First-principles data

At the HSE level, the calcium-hafnium pair (Ca_{Ga}–Hf_{Ga}) in β-gallium oxide (charge +1, spin 1/2, on the Ga site with 6 O at a mean 2.00 Å and the Ga site with 6 O at a mean 2.00 Å, about C1 symmetry, nucleus: O with 3 Ga at 1.84 to 1.97 Å, 2.77 Å from the atom with the most spin) shows a ¹⁷O principal hyperfine coupling constant (smallest in magnitude) of -2.46 MHz, a ¹⁷O A-tensor eigenvalue of intermediate magnitude of -2.74 MHz, a largest-magnitude principal value of the ¹⁷O hyperfine tensor of -37.9 MHz and a core-polarization contribution to the ¹⁷O isotropic hyperfine coupling constant of 9.79 MHz. According to HSE, N on O's site next to Sc on Hf's site in HfO2 (Pca21) (charge +1, spin 1/2, on the O site with 3 Hf at a mean 2.10 Å, about C1 symmetry, nucleus: O with 3 Hf at 2.04 to 2.13 Å, 2.56 Å from the atom with the most spin) (remark: the electron may be partly the host's own) has a ¹⁷O principal hyperfine coupling constant (smallest in magnitude) of -4.29 MHz, a ¹⁷O A-tensor eigenvalue of intermediate magnitude of -4.64 MHz, a largest-magnitude principal value of the ¹⁷O hyperfine tensor of -19.9 MHz and a core-polarization contribution to the ¹⁷O isotropic hyperfine coupling constant of 4.06 MHz. At the HSE level, Ga on Al's site next to Mg on Al's site in alpha-Al2O3 (R-3c) (charge +2, spin 3/2, about C1 symmetry, nucleus: O with 3 Al at 1.90 to 2.00 Å, with the most spin) shows a ¹⁷O principal hyperfine coupling constant (smallest in magnitude) of 20.8 MHz, a ¹⁷O A-tensor eigenvalue of intermediate magnitude of 23.2 MHz, a largest-magnitude principal value of the ¹⁷O hyperfine tensor of -99.5 MHz and a core-polarization contribution to the ¹⁷O isotropic hyperfine coupling constant of 35.1 MHz. According to HSE, an iridium atom occupying a zirconium lattice site (Ir_{Zr}) in m-zirconia (charge +1, spin 1, about C1 symmetry, nucleus: O with 1 Ir at 1.98 Å and 3 Zr at 2.22 to 2.39 Å, 1.98 Å from the atom with the most spin) (remark: the ground state is unsure) has a ¹⁷O principal hyperfine coupling constant (smallest in magnitude) of 6.16 MHz, a ¹⁷O A-tensor eigenvalue of intermediate magnitude of -9.12 MHz, a largest-magnitude principal value of the ¹⁷O hyperfine tensor of -17.7 MHz and a core-polarization contribution to the ¹⁷O isotropic hyperfine coupling constant of 8.78 MHz. At the HSE level, La on Hf's site next to La on Hf's site in HfSiO4 (I41/amd) (charge 0, spin 1, about C1 symmetry, nucleus: O with 1 Si at 1.61 Å and 2 La at 2.35 to 2.39 Å, 5.57 Å from the atom with the most spin) (remark: the defect's images may have set the spin's place) shows a ¹⁷O principal hyperfine coupling constant (smallest in magnitude) of 16.9 MHz, a ¹⁷O A-tensor eigenvalue of intermediate magnitude of 17.6 MHz, a largest-magnitude principal value of the ¹⁷O hyperfine tensor of -70.6 MHz and a core-polarization contribution to the ¹⁷O isotropic hyperfine coupling constant of 24.8 MHz.